{"compound": "tetragonal Sc8AsP3Sb4", "space_group": "I4/mmm", "method": "mBEEF", "remark": "doubtful: it includes the strain energy of another functional's geometry", "mixing enthalpy with respect to P4/mmm Sc2AsSb and P4/mmm Sc2PSb [meV/atom]": -1.886}